Calculated properties

Crystal, System, Method, Remark, a_iso(⁹¹Zr) [MHz]
baddeleyite (zirconia), "Os substituting for Zr (Os_Zr), charge +2, spin 1, about C1 symmetry, nucleus: Zr with 7 O at 2.04 to 2.27 Å, 3.46 Å from the atom with the most spin", DFT-HSE06, hardly checked against measurements for such a metal; the isotropic part is numerically unsure by about 3 MHz; the isotropic part lacks core polarization, -6.39